When an O atom (bonded to 2 In and 1 Ga at 1.97 to 2.08 Å) in amorphous form of InGaZnO$_4$ (defect-free, quenched sample 2) is calculated with DFT-r2SCAN (remark: such values missed their lab check; a learned potential made the glass), the NQCC C_Q for ¹⁷O is 3.50 MHz and the electric-field-gradient (EFG) asymmetry η is 0.49.